rhombohedral ISbSrZn (R3̄m) was studied in r2SCAN+rVV10, where its nearest-neighbour Zn–Sb distance equals 2.72 Å and its nearest-neighbour Sr–I distance equals 3.24 Å.